First-principles data

Compound, Space group, Method, Average volume per atom [Å³ per atom]
Hf2ZrTi3Sn3, Amm2, r2SCAN, 20.6
Cu2ZnSnS2Te2, Fmm2, PBEsol, 23.5
strontium calcium tin telluride SrCaSn2Te4, P2/m, HSE06, 34.0
NbW2Mo3 intermetallic, Cmmm, PBEsol, 15.8
iridium ruthenium oxide Ir3RuO8, R-3, r2SCAN, 9.7
MgAg2GeS4, I-4, r²SCAN+rVV10, 22.1
Na2TiTeO6, R-3, PBEsol, 11.1
MgIrAgIn, F-43m, r2SCAN, 17.0